Calculated properties

Compound & Symmetry & System & Theory & Calculated band gap E$_g$ [eV] & experimental value \\
\hline
TlI-type AgCl & Cmcm & - & PBE0@PBE & 2.5 & AgCl (phase not stated): band gap 3.2 eV (50 K) \\
ScGaAl$_2$N$_4$ & Pm & ε_[010] = +1.5%, uniaxial & revTPSS & 2.9 & - \\
Ba$_2$Ag$_2$CTe & P$\bar{6}$m2 & - & GGA-PBE & 0.0 & - \\
Sr$_2$HfSnO$_6$ & I4/m & -3% biaxial (001) strain at constant perpendicular cell length & RPBE & 5.0 & - \\
La$_3$ScO$_6$ & P3m1 & - & PBE0 & 5.8 & - \\
PbSe & Cmcm & - & GW (G0W0@PBE) & 1.1 & PbSe (phase not stated): band gap 0.26 eV (300 K, thermal band gap) \\
NaAsF$_6$ & Fm$\bar{3}$m & - & HSE06 & 7.8 & - \\
WMo$_3$SSe$_7$ & P3m1 & - & GFN1-xTB (tight binding) & 0.6 & - \\